Calculated properties

We ran r²SCAN+rVV10 with HSE06 band edges on the Mg2Si(110) (Fm-3m)/CsBr(110) (Pm-3m) heterointerface and found that its barrier height for holes going from Mg2Si to CsBr is 4.42 eV and its barrier height for electrons going from CsBr to Mg2Si is -0.606 eV.

When the AlInN2(100) (Pmc21) [wurtzite (11-20)]/MgSiAs2(100) (I-42d) heterointerface is calculated with r²SCAN+rVV10 with HSE06 band edges, the barrier height for holes going from AlInN2 to MgSiAs2 is -0.552 eV and the barrier height for electrons going from MgSiAs2 to AlInN2 is 0.206 eV.

When the KZnF3(100) (Pm-3m)/CuAlO2(10-10) (P63/mmc) heterointerface is calculated with r²SCAN+rVV10 with HSE06 band edges, the barrier height for holes going from KZnF3 to CuAlO2 is -3.47 eV and the barrier height for electrons going from CuAlO2 to KZnF3 is -0.596 eV.

We ran r²SCAN+rVV10 with HSE06 band edges on the AlAs(100) (F-43m)/Sr2Ge(001) (Pnma) heterointerface and found that its barrier height for holes going from AlAs to Sr2Ge is -1.15 eV and its barrier height for electrons going from Sr2Ge to AlAs is 0.0442 eV.